intermetallic Y5Rh4Au [P4/mmm], gold-197 Mössbauer spectra
functional: r2SCAN
ΔEQ(Au): 0.29 mm/s
zz component of the Au electric-field-gradient tensor in its principal axis system: 2.75 ×10²¹ V/m²
EFG asymmetry parameter η at the Au site: 0.00

MgSb4Te7 [P-3m1]
functional: r²SCAN+rVV10 and r²SCAN
electron-polaron mass m_pol: 0.19 m_0

TaNiIr [Cmcm], 193Ir Mössbauer spectrum
functional: r2SCAN
ΔEQ(Ir): -1.88 mm/s
zz component of the Ir electric-field-gradient tensor in its principal axis system: -10.8 ×10²¹ V/m²
EFG asymmetry parameter η at the Ir site: 0.91

intermetallic Ni4PdPt4 [I4/mmm]
functional: r2SCAN
zz component of the Pt electric-field-gradient tensor in its principal axis system: 1.32 ×10²¹ V/m²
EFG asymmetry parameter η at the Pt site: 0.10

MgSO4 [Pnma], vanadium substitutional on Mg
functional: r²SCAN with HSE06 band edges
(0/−) acceptor level above the valence band: 7.57 eV
(0/−) acceptor level below the conduction band: 0.27 eV

MnPt3Al2 [Imma]
functional: r²SCAN with spin–orbit coupling
orbital magnetic moment of manganese with spins along the a axis: 0.024 Bohr magnetons
orbital moment μL of Mn for b-axis magnetisation: 0.026 Bohr magnetons

TlIrO3 [R-3]
functional: r²SCAN+rVV10
zz component of the Ir electric-field-gradient tensor in its principal axis system: -17.9 ×10²¹ V/m²
EFG asymmetry parameter η at the Ir site: 0.00
Ir NQCC (absolute value): 352 MHz
highest nuclear quadrupole resonance frequency of iridium: 176 MHz

intermetallic Pd2AuGa [P4/mmm]
functional: r2SCAN
Au NQCC (absolute value): 231 MHz
highest nuclear quadrupole resonance frequency of gold: 115 MHz

Sm3Ga [Pm-3m]
functional: r2SCAN
E_f: -0.29 eV atom⁻¹

CaBi2HfO6 [R3], Cr on Hf's site
functional: r²SCAN with HSE06 band edges
remark: further charges may be stable
(2+/+) double donor level above the valence band: 1.39 eV
(2+/+) double donor level below the conduction band: 2.90 eV

YAsSe [P4/nmm]
functional: r2SCAN
light transmittance τv of a 10 nm layer: 58 %

BiSb3Te6 [Cm], free carriers (electrons)
functional: r²SCAN with spin–orbit coupling
remark: The undoped crystal's own electrons and holes change the coefficient by 10 μV/K or more up to 10¹⁸ per cm³ at 300 K, up to 10¹⁹ at 600 K and up to 10²⁰ at 900 K, and the second set's often at heavier doping and lower temperature too. Those values, of which some even have their sign reversed, hang on the gap, and on giving electrons and holes the same relaxation time. r2SCAN usually makes a gap too narrow. HSE06 gives these bands a gap of 0.12 eV
maximum PF/τ at 600 K: 21 ×10¹⁰ W/(m K² s)
maximum PF/τ at 900 K: 37 ×10¹⁰ W/(m K² s)

Fd-3m ZnAl2S4(100) on I23 Bi12GeO20(100)
functional: r²SCAN+rVV10 with HSE06 band edges
remark: this method missed its lab check
CBM of ZnAl2S4 relative to Bi12GeO20: 1.27 eV

intermetallic NiAuAl [I4mm]
functional: r2SCAN
Au NQCC (absolute value): 171 MHz
highest nuclear quadrupole resonance frequency of gold: 85.6 MHz

Sc3Au2Zn2 [Cmmm], 197Au Mössbauer spectrum
functional: r2SCAN
ΔEQ(Au): 1.64 mm/s
zz component of the Au electric-field-gradient tensor in its principal axis system: 15.4 ×10²¹ V/m²
EFG asymmetry parameter η at the Au site: 0.05

GaPO4 [C2221], evaluated at temperature T = 300 K
functional: r2SCAN
frequency ω at which the normalized cumulative κL reaches 90%: 127 cm^-1

Ca4Ta2O9 [P21/c], W on Ta's site, site 4e at 0.33 0.51 0.16, in the growth that favours it most
functional: r²SCAN with HSE06 band edges
remark: further charges may be stable
defect formation enthalpy with the Fermi energy at midgap: -0.67 eV

TlHgIrCl6 (thallium mercury iridium chloride) [P312]
functional: r²SCAN+rVV10
zz component of the Ir electric-field-gradient tensor in its principal axis system: -0.27 ×10²¹ V/m²
EFG asymmetry parameter η at the Ir site: 0.00
Ir NQCC (absolute value): 5.37 MHz
highest nuclear quadrupole resonance frequency of iridium: 2.69 MHz

Ca3SbO6 [R-3]
functional: HSE06
calculated bandgap: 0.23 eV

ScInS3 [Cmc21]
functional: r²SCAN with spin–orbit coupling
σ/τ (undoped, 900 K): 4.1e-05 ×10¹⁸ per Ω m s

Fe5Ir4 [I4/mmm], 193Ir Mössbauer spectrum
functional: r2SCAN
ΔEQ(Ir): -0.71 mm/s
zz component of the Ir electric-field-gradient tensor in its principal axis system: -4.34 ×10²¹ V/m²
EFG asymmetry parameter η at the Ir site: 0.63

Lu2MnS4 [Fd-3m], neutral Lu vacancy, Lu-rich
functional: r2SCAN
remark: ends as Mn on Lu's site, 4.5 Å from a vacancy of Mn
defect formation enthalpy ΔHf: 8.02 eV

intermetallic Sr6IrBi2 [P-62m]
functional: r²SCAN+rVV10
Bi NQCC (absolute value): 1.68 MHz
highest nuclear quadrupole resonance frequency of bismuth: 0.280 MHz

CaS2O7 [P-1], electrons
functional: r²SCAN with spin–orbit coupling
Seebeck coefficient S at T = 300 K and doping concentration 1e+21 cm⁻³: -19 uV/K